According to r2SCAN, hafnium carbide (Hf2C) (Fd-3m) has a density of 12.41 g/cm^3, a cohesion energy of 7.55 eV atom⁻¹ and a DOS at the Fermi level of 0.321 per eV per atom.